Computed values

TiW2Re in F-43m
functional: r²SCAN
D_calc: 16.22 g/cm³
atomization energy per atom: 7.24 eV/atom
DOS at the Fermi level: 0.428 per eV per atom

YAl in Cmcm, no spin
functional: r²SCAN
D_calc: 3.76 g/cm³
atomization energy per atom: 4.32 eV/atom
DOS at the Fermi level: 0.921 per eV per atom
lab value: YAl (Cmcm): density 3.921 g/cm³ (X-ray density)

Sc2RhSn6 in Cmmm
functional: r²SCAN
D_calc: 7.29 g/cm³
energy relative to the most stable decomposition products: 25 meV per atom
atomization energy per atom: 4.11 eV/atom
DOS at the Fermi level: 0.48 per eV per atom

Hf3Te2 in I4/mmm
functional: r2SCAN+D4
D_calc: 10.43 g/cm³
DOS at the Fermi level: 0.373 per eV per atom

TiMn2Ga5 in I4/mmm
functional: r²SCAN
D_calc: 7.19 g/cm³
energy relative to the most stable decomposition products: 10 meV per atom
atomization energy per atom: 3.47 eV/atom
DOS at the Fermi level: 0.32 per eV per atom

Rh5Pt2 in C2/m
functional: r²SCAN
D_calc: 15.16 g/cm³
energy relative to the most stable decomposition products: 0 meV per atom
atomization energy per atom: 5.53 eV/atom
DOS at the Fermi level: 1.42 per eV per atom

NiCu3 in Pm-3m
functional: r²SCAN
D_calc: 9.32 g/cm³
energy relative to the most stable decomposition products: 32 meV per atom
atomization energy per atom: 4.04 eV/atom
DOS at the Fermi level: 0.47 per eV per atom

BaSrAs3 in Pnna
functional: r2SCAN+rVV10
D_calc: 5.19 g/cm³
energy relative to the most stable decomposition products: 71 meV per atom
atomization energy per atom: 3.72 eV/atom
DOS at the Fermi level: 0.30 per eV per atom

Li3NbS4 in P-43m
functional: r²SCAN
D_calc: 1.79 g/cm³
energy relative to the most stable decomposition products: 53 meV per atom
atomization energy per atom: 4.16 eV/atom
lab value: Li3NbS4 (rock salt): density 2.92 g/cm³ (powder, mechanochemically prepared, may contain amorphous phase, gas pycnometry)

Ho2HgO4 in C2/m
functional: r²SCAN
D_calc: 9.68 g/cm³
energy relative to the most stable decomposition products: -11 meV per atom

AgGaTeSe in I212121
functional: r2SCAN+rVV10
D_calc: 5.86 g/cm³
energy relative to the most stable decomposition products: 15 meV per atom
atomization energy per atom: 3.25 eV/atom

Mg30CoMnO32 in P4/mmm
functional: r2SCAN+U
D_calc: 3.75 g/cm³
energy relative to the most stable decomposition products: 4 meV per atom

perrierite-type Sr4Ti5Si4O22 in C2/m
functional: r²SCAN
D_calc: 4.11 g/cm³
energy relative to the most stable decomposition products: -8 meV per atom
atomization energy per atom: 6.51 eV/atom

HgGe15Si16S48 in P1
functional: r2SCAN+D4
D_calc: 2.90 g/cm³
energy relative to the most stable decomposition products: 33 meV per atom

rock-salt ThAs
functional: r²SCAN
D_calc: 9.39 g/cm³
energy relative to the most stable decomposition products: -233 meV per atom
atomization energy per atom: 6.00 eV/atom
DOS at the Fermi level: 0.65 per eV per atom

RbHgSbSe3 in P2_1/c
functional: r2SCAN+rVV10
D_calc: 5.76 g/cm³
energy relative to the most stable decomposition products: 0 meV per atom
atomization energy per atom: 2.69 eV/atom

Heusler Pd2ZrAl in Fm-3m
functional: r²SCAN
D_calc: 8.30 g/cm³
energy relative to the most stable decomposition products: 27 meV per atom
atomization energy per atom: 5.20 eV/atom
DOS at the Fermi level: 0.64 per eV per atom

Y12Cu5Bi in Immm
functional: r²SCAN
D_calc: 5.59 g/cm³
energy relative to the most stable decomposition products: 21 meV per atom
atomization energy per atom: 4.20 eV/atom
DOS at the Fermi level: 0.79 per eV per atom

InN
functional: r²SCAN
D_calc: 6.86 g/cm³
atomization energy per atom: 3.69 eV/atom
lab value: density 6.88 g/cm³ (wurtzite, 300 K), cohesive energy 3.86 eV per atom (heats of formation)

SiTe in P-3m1
functional: r2SCAN+rVV10
D_calc: 5.01 g/cm³
energy relative to the most stable decomposition products: 133 meV per atom
atomization energy per atom: 3.61 eV/atom
DOS at the Fermi level: 0.07 per eV per atom

Rh3BSb in P-1
functional: r²SCAN
D_calc: 10.46 g/cm³
energy relative to the most stable decomposition products: 4 meV per atom
atomization energy per atom: 5.42 eV/atom
DOS at the Fermi level: 0.32 per eV per atom

CuMgInTe3 in P-4
functional: r²SCAN
D_calc: 5.15 g/cm³
energy relative to the most stable decomposition products: 16 meV per atom
atomization energy per atom: 3.05 eV/atom

TlLaTe2 in R-3m
functional: r2SCAN+rVV10
D_calc: 6.63 g/cm³
energy relative to the most stable decomposition products: -5 meV per atom
atomization energy per atom: 4.20 eV/atom

NdSbSe in P4/nmm
functional: r2SCAN+rVV10
D_calc: 7.14 g/cm³
energy relative to the most stable decomposition products: -85 meV per atom
DOS at the Fermi level: 0.08 per eV per atom

UMn2Ge2 in I4/mmm
functional: r²SCAN
D_calc: 8.97 g/cm³
energy relative to the most stable decomposition products: -83 meV per atom
atomization energy per atom: 4.34 eV/atom
DOS at the Fermi level: 0.67 per eV per atom

Mg4Mo2O9 in P-3c1
functional: r²SCAN
D_calc: 4.59 g/cm³
energy relative to the most stable decomposition products: 80 meV per atom
atomization energy per atom: 5.46 eV/atom

Y5CuTe4 in I4/m
functional: r2SCAN+rVV10
D_calc: 6.03 g/cm³
energy relative to the most stable decomposition products: 33 meV per atom
atomization energy per atom: 4.89 eV/atom
DOS at the Fermi level: 0.32 per eV per atom

K2PbIn2O6 in C2/m
functional: r²SCAN
D_calc: 5.74 g/cm³
energy relative to the most stable decomposition products: -11 meV per atom
atomization energy per atom: 4.02 eV/atom

Ba3(UO2)2(As2O7)(AsO4)2 in C2/c
functional: r2SCAN+rVV10
D_calc: 5.71 g/cm³
energy relative to the most stable decomposition products: 0 meV per atom
atomization energy per atom: 5.53 eV/atom

GdCrTeO6 in P-31c
functional: r²SCAN
D_calc: 6.36 g/cm³
energy relative to the most stable decomposition products: -16 meV per atom
atomization energy per atom: 5.30 eV/atom

perovskite BaZrS3 in Pnma
functional: r²SCAN
D_calc: 4.29 g/cm³
energy relative to the most stable decomposition products: -26 meV per atom
atomization energy per atom: 5.46 eV/atom

CuHgSeCl in Pbam
functional: r²SCAN
D_calc: 6.54 g/cm³
energy relative to the most stable decomposition products: 2 meV per atom
atomization energy per atom: 2.52 eV/atom
lab value: CuHgSeCl (orthorhombic): density 6.71 g/cm³